Computed values

[a learned potential] non-crystalline Ge0.24Si0.06Sb0.22Te0.346S0.134: specific mass = 4.977 g/cc, total atom concentration = 31.78 atoms/nm³, mean coordination number (MCN) = 3.016
[r2SCAN+rVV10] non-crystalline Ge0.28Sb0.18Se0.54 (remark: a learned potential made the glass): gravimetric density = 4.943 g/cc, Young's modulus E = 24.8 GPa, average CN = 2.79, average bond length d_avg = 2.532 angstrom, formation energy per atom = -0.152 eV per atom